Q: What does HSE06 give for near-interface Mg_In in an a-HfO2/a-In3GaZn2O8 stack (1.1 Å into the amorphous In3GaZn2O8 from interface 2, at a site bonded to 6 O) (remark: one site in one model; a metastable level; not converged with the cell's size; this method missed its lab check)?
A: The thermodynamic charge-state transition energy (0/-1) measured from the valence band top of amorphous In3GaZn2O8 is 1.01 eV, the E_CBM(a-In3GaZn2O8) − ε(0/-1) is 1.25 eV, the thermodynamic charge-state transition energy (0/-1) measured from the valence band top of amorphous HfO2 is 1.02 eV and the E_CBM(a-HfO2) − ε(0/-1) is 4.54 eV.

Q: What does HISS give for interstitial O near the interface of amorphous Al2O3 on amorphous In3GaZn2O8 (3.4 Å into the amorphous In3GaZn2O8 from interface 2, bonded to 1 In + 1 O + 1 Zn at charge 0, bonded to 1 In + 2 Zn at charge -2) (remark: one site in one model; a metastable level in HSE06; the glass itself may hold the carrier; the same calculation in HSE06 missed its lab check)?
A: The thermodynamic charge-state transition energy (0/-1) measured from the valence band top of amorphous In3GaZn2O8 is 2.47 eV.